Simulation summary

We ran r2SCAN+rVV10//rev-vdW-DF2 on SiFI3 adsorbed on Si-terminated ZrSi2(021) (axes c < a < b) (remark: the same calculation in rev-vdW-DF2 missed its lab check; some starts fell apart, so it may be short-lived) and found that its adsorption energy E_ads (negative = bound) is -0.70 eV and its formation energy (gas-phase reference states: HF, SiH4, HI, H2) is -4.03 eV. We ran r2SCAN on HSE06 geometries on Mn on Al's site in wurtzite AlN (P63mc) (charge +2, spin 1, about C3v symmetry, nucleus: Al with 4 N at 1.86 to 1.98 Å, 3.15 Å from the atom with the most spin, mean of 6 alike) (remark: the isotropic part lacks core polarization) and found that its ²⁷Al Fermi contact coupling A_iso is 7.42 MHz and its ²⁷Al anisotropic hyperfine constant b (A∥ = a + 2b) is 1.03 MHz. When the reaction As-As + H2 → As-H + H-As of one molecule with one As-As bond in amorphous As2Se3 network (arithmetic mean across 2 typical bonds) is calculated with rev-vdW-DF2 on r2SCAN+rVV10 geometries (remark: the same calculation in r2SCAN+rVV10 missed its lab check on reaction energies; a learned potential made the glass; many such bonds gave no path), the product-state energy with the free molecule plus empty glass as the zero of energy (negative = more stable) is 0.51 eV. When polar orthorhombic (Pca21) Hf0.5Zr0.5O2 with Sc on 9.38% of the cation sites and V on 9.38% of the cation sites (stress-free, one quasi-random Hf13Zr13Sc3V3O64 cell, single domain, axis 1 the long one and 3 along the polarization as counted from fluorite) is calculated with DFT-HSE06 (remark: not checked against measurements), the elastic stiffness coefficient c44 (Voigt notation) is 74 GPa, the elastic stiffness coefficient c55 (Voigt notation) is 38 GPa and the elastic stiffness coefficient c66 (Voigt notation) is 54 GPa.